Simulation summary

[B3LYP] Cr2OSI2 (space group Pmm2), at 2 GPa: calculated band gap = 1.89 eV
[DFT-PBEsol] Mg3PAs (space group Cmme), -2.4% uniaxial strain along [001]: lattice constant a = 8.512 Å, lattice constant b = 8.761 Å, lattice constant c = 5.924 Å, density = 2.689 g/cm³, mean distance to the nearest neighbour = 2.595 Å, shortest distance from Mg to its first shell of neighbours = 2.575 Å
[EAM (force field)] WCoAl10 (space group R-3): shear modulus (Hill average) = 30.10 GPa, Young's modulus (Hill average) = 81.18 GPa, elastic constant C11 = 147.3 GPa, elastic constant C12 = 79.40 GPa, elastic constant C13 = 58.52 GPa, elastic constant C33 = 124.8 GPa
[DFT-r2SCAN] PtPdNi2Si4 (space group Pm), +1.2% biaxial strain in the (001) plane: density of states within about 0.2 eV of the Fermi level = 0.234 states/eV per atom, energy relative to the unstrained cell = 3.174 meV/atom, mean in-plane stress, positive in tension = 3.274 GPa
[DFT-PBEsol] ZrSiN2O (space group Cc): lowest optical phonon at the zone centre (negative if imaginary) = 119.3 cm⁻¹
[DFT-PBEsol] Ti3VSi3Ge (space group Pm): volume = 14.2 Å³/atom
[DFT-PBE] Mg4ScNbO8 (space group I-4): energy of formation = -2.76 eV/atom
[DFT-PBE] Tm2Co6Ga3 (space group R-3c) (remark: 4f levels left out): calculated gap between filled and empty bands at the mesh's k-points, which can be wider than the band gap (0 if under 0.1 eV) = 0.00 eV